V$_4$CN$_3$ (space group P2/m, #10) was studied in HSE06, where its calculated band gap equals 0.00 eV.